crystal; space group; theory; volume-specific absorption cross-section σ_abs/V of a small sphere in H₂O (400–700 nm) [μm²/μm³]; volume-specific absorption cross-section σ_abs/V of a small sphere in H₂O (700–1350 nm) [μm²/μm³]
Sr-Rh-Zn-Ga compound Sr2RhZn3Ga4; P-4m2, tetragonal; r2SCAN; 21; 4.3
Pt-Tl-Sn compound Pt2TlSn; Pmmn, orthorhombic; r2SCAN; 18; 6.3
Sc5HfPd4; P4/mmm; r2SCAN; 30; 5.4
Ba-Ni-Sn compound BaNi2Sn; R-3m, rhombohedral; r2SCAN; 28; 8.4
TaNbMn2; P4/mmm; r2SCAN; 6.9; 2.0
La2Rh3AlSi4 (lanthanum rhodium aluminum silicide); P-4m2, tetragonal; r2SCAN; 19; 6.6
Y-Sc-Fe compound YSc2Fe; P4/mmm, tetragonal; r2SCAN; 20; 6.0
La-Ag-Zn compound LaAgZn2; Fm-3m, cubic; r2SCAN; 21; 4.8
Y4GeAs3; Pm-3m, cubic; r2SCAN; 15; 11
Sc-Co-Zn compound Sc2CoZn; Cmcm, orthorhombic; r2SCAN; 15; 9.9
ScZr2Ti3N6; C2/m; r2SCAN; 46; 2.4
Sc-Cu-Ag compound Sc3Cu8Ag; P3m1, trigonal; r2SCAN; 20; 5.3
CaPtZn; P63/mmc; r2SCAN; 19; 11
Y-Cu-Al compound Y2Cu2Al; P4/mbm, tetragonal; r2SCAN; 20; 5.8
CaAu2Al; Pnma; r2SCAN; 20; 4.5
Sr2BiPoO6; P21/c, monoclinic; r2SCAN; 3.7; 17
Y-Mg-Al compound YMgAl; Imma, orthorhombic; r2SCAN; 17; 6.0
La-Ir-Pt-Ga compound La2Ir3PtGa4; P-4m2, tetragonal; r2SCAN; 15; 5.6
LiCu3MnS4; P-43m; r2SCAN; 11; 16
Hf-Zr-Rh-Zn compound HfZrRhZn; P4mm, tetragonal; r2SCAN; 17; 5.4
Pt12ZnGa3; P4/mmm; r2SCAN; 9.8; 4.2
Ca-Zn-Al compound Ca2Zn5Al3; Ibam, orthorhombic; r2SCAN; 18; 5.3
Sr-Ga-Al compound Sr2GaAl2; C2/m, monoclinic; r2SCAN; 19; 6.4
MgNiRh; Imma; r2SCAN; 17; 3.4